Computed values

When CdO3Zn2 (P6_3mc, No. 186) (+0.8% uniaxial strain parallel to [0001]) is calculated with DFT (PBEsol), the average Poisson strain is -0.309 %.
When manganese(II) sulfide (Cmc2_1, No. 36) is calculated with DFT-LDA, the net magnetic moment μ is 0.00 μB/atom.